Calculated properties

| Formula | Symmetry | Functional | Result |
|---|---|---|---|
| La2Zr3Sn4 | P21/c | DFT (r2SCAN) | D(EF) with spin-orbit interaction 0.69 per eV per atom |
| K3MoP2O8 | P-3m1 | r2SCAN+U | electron density-of-states effective mass 6.7 m_e; effective density of states in the conduction band at room temperature 4.4e+20 per cm³; separation between the lowest conduction band and the next one of the same spin 0.08 eV; effective hole mass 2.6 m_e; valence-band density-of-states effective mass 8.1 m_e; valence-band effective DOS at room temperature 5.8e+20 per cm³ |
| SnAg3Sr | Cm | DFT (r2SCAN) | electric field gradient Vzz at Sr -2.59 ×10²¹ V/m²; EFG asymmetry parameter η at the Sr site 0.13; unsigned quadrupole coupling constant (QCC) of Sr 19.1 MHz; position of the highest-frequency peak in the strontium NQR spectrum 3.18 MHz; electric field gradient Vzz at Sn 6.96 ×10²¹ V/m²; EFG asymmetry parameter η at the Sn site 0.43 |
| C12H18S6 | R-3 | r2SCAN+rVV10 | electron density-of-states effective mass 12 m_e; effective density of states in the conduction band at room temperature 9.9e+20 per cm³; energy distance from the lowest conduction band to the next 0.00 eV; effective hole mass 6.5 m_e; valence-band density-of-states effective mass 12 m_e; valence-band effective DOS at room temperature 1.1e+21 per cm³ |